Simulation summary

Task: estimate the r²SCAN result for As4Ga7P2Sb in No. 160 (in the In7P2As4Sb lattice).
Answer: mean distance to the nearest neighbour 2.608 Å and mean distance from the Ga site to its 4 nearest neighbours 2.650 Å